First-principles data

Au3MgSr2Sb4 in #115; r2SCAN+rVV10; interband ε2 (0.5 eV): 20; interband ε2 (0.75 eV): 9.2; interband ε2 (1 eV): 7.6; interband ε2 (1.25 eV): 7.1; interband ε2 (1.5 eV): 9.0; interband ε2 (2 eV): 15
Y5P4S in #87; r2SCAN meta-GGA; colour CIELAB (L*): 63; colour CIELAB (a*): 0.00; colour CIELAB (b*): -1; colour CIELAB (C*): 1
C12H10Dy2O16 in #2; r2SCAN+rVV10; bulk modulus: 49 GPa
Bi2Sc4PSe in #10; r2SCAN meta-GGA; permittivity at 633 nm (ε1): 8.8; permittivity at 633 nm (ε2): 13
BiSnK2 in #57; r2SCAN+rVV10; mean Bader charge (K): 0.74 e; mean Bader charge (Sn): -0.37 e; mean Bader charge (Bi): -1.10 e
CoSmSi3 in #107; r2SCAN meta-GGA; absorption of a small sphere in water (400 to 700 nm): 12 μm²/μm³; absorption of a small sphere in water (700 to 1350 nm): 3.9 μm²/μm³
PtCaP in #187; r2SCAN meta-GGA; colour CIELAB (L*): 79; colour CIELAB (a*): -1; colour CIELAB (b*): 12; colour CIELAB (C*): 12
NpLaTl2Se4 in #10; r2SCAN+rVV10; nearest neighbours (Np–Se): 2.95 Å; nearest neighbours (La–Se): 3.00 Å; nearest neighbours (Tl–Se): 3.30 Å
Ir6Cr5Mo in #71; r2SCAN meta-GGA; largest spin moment within a sphere: 2.74 μB
PdNdAs in #194; r2SCAN meta-GGA (remark: metallic, and in good metals electrons carry most of the heat); electronic thermal conductivity by Wiedemann Franz at 300 K: 8.2 W/(m K); bulk over shear modulus: 2.41; longitudinal sound speed: 4.40 km/s; transverse sound speed: 2.28 km/s; mean sound speed: 2.55 km/s; Debye temperature: 273 K; minimum lattice thermal conductivity: 0.65 W/(m K)
ScAuBaTe3 in #11; r2SCAN+rVV10; elastic constant (C46): -2.5 GPa
FeHC5O4 in C2/m; r2SCAN meta-GGA; calculated band gap: 0.00 eV